DFT results

formula, space group, theory, result
LaYMg4, F-43m, DFT-r2SCAN, 450 nm reflectance 58 %; 550 nm reflectance 61 %; 633 nm reflectance 59 %; 650 nm reflectance 58 %
In4AsP3, Amm2, r2SCAN+rVV10 shifted to the HSE06 gap, n(0) 3.11; high-frequency dielectric constant ε∞ 9.68; RI at 589 nm 3.50; optical birefringence (λ → ∞) 0.002; optical birefringence at 589 nm 0.010; photon energy hν at the 1 per micron onset of direct absorption 1.17 eV
Ni2Mn3W(PO4)6, P1, r2SCAN+U, average Bader volume of Ni 10.5 Å³; average Bader volume of Mn 8.4 Å³; average Bader volume of W 8.6 Å³; average Bader volume of P 2.9 Å³; average Bader volume of O 15.1 Å³
Sr2AlSn2, Ibam, DFT-r2SCAN, abs(CQ) for Al 4.12 MHz; highest nuclear quadrupole resonance frequency of aluminum 1.22 MHz; principal EFG component Vzz at the Sn site -3.11 ×10²¹ V/m²; (Vxx − Vyy)/Vzz at the Sn site 0.86
Rb5PdO2I, P4/mmm, r2SCAN+rVV10, ΔHf -1.11 eV per atom
PbNb2F11, Ibam, DFT-r2SCAN, calculated Eg^SOC 0.00 eV
C3H5N2O4PZn, P2_1/c, r2SCAN with spin–orbit coupling, spin-splitting energy ΔE (VB) 0.00 meV; linear-in-k valence-band spin-splitting parameter 0.00 eV Å; conduction-electron spin splitting 0.00 meV; CB spin-splitting coefficient α 0.00 eV Å
Ti10GeSb6, P-31m, DFT-r2SCAN, average Bader volume of Ti 12.2 Å³; average Bader volume of Ge 22.7 Å³; average Bader volume of Sb 27.9 Å³
alpha-Sr2CrO4, -, r2SCAN+U shifted to the HSE06 gap, ordinary refractive index at 589 nm 2.24; refractive index along the c axis at 589 nm 2.31
NbRhPdPt, I-4m2, DFT-r2SCAN, density of states at the Fermi level with spin-orbit coupling 0.66 per eV per atom
RhPt8, I4/mmm, DFT-r2SCAN, real permittivity ε′ at 633 nm -22; imaginary dielectric function ε2(633 nm) 25
Sr8Fe2Ru2O13, C2/m, r2SCAN+U, magnetization M 0.00 μB per atom